DFT results

We ran GGA-PBEsol on monoclinic IrTe5(010) surface (C2/m) (4.1 Å slab) and found that its work function φ is 4.29 eV.
When a (100)-cut slab of Ta3WMo2 (film thickness ~9 Å, plane indexed on the ordered lattice) is calculated with GGA-PBEsol, the work function φ is 4.78 eV.
We ran GGA-PBEsol on the neutral point defect V_As in a sheet of Sb3AsS6 (calculated in a cell of 40 atoms) (remark: doubtful) and found that its work function φ is 5.25 eV.
We ran LDA on tetragonal ordered Hf0.5Zr1.5Au(110) surface (P4mm) (4.6 Å slab) and found that its work function φ is 3.74 eV.
When tetragonal CaAu2GaAl(100) surface (P4/nmm) (4.3 Å slab) is calculated with HSE06, the work function φ is 3.81 eV.
When orthorhombic TaNbSi(110) surface (Fmmm) (4.4 Å slab) is calculated with HSE06, the work function φ is 4.00 eV.
We ran r²SCAN+SOC on monoclinic Au2Pd3Sn2(001) surface (C2/m) (13.1 Å slab) and found that its work function φ is 4.63 eV.
When tetragonal Fe3Al4(100) surface (I4/mmm) (5.9 Å slab) is calculated with HISS (remark: doubtful: the cells may be in different spin or electronic states, so their differences needn't come from the stated change), the work function φ is 4.09 eV.
When a (110)-cut slab of MoO2 (molybdenum dioxide) (about 10 Å thick, with selenium in place of the outermost oxygen) is calculated with GGA-PBEsol, the work function φ is 4.76 eV.
When tetragonal YPdBi2(101) surface (P4/nmm) (8.2 Å slab) is calculated with LDA, the work function φ is 4.39 eV.
When cubic CaInF6(001) surface (Fm-3m) (17.2 Å slab) is calculated with HSE06, the work function φ is 11.08 eV.
When trigonal Mn2PtNi9(0001) surface (P-3m1) (12.3 Å slab) is calculated with GGA-PBEsol, the work function φ is 5.12 eV.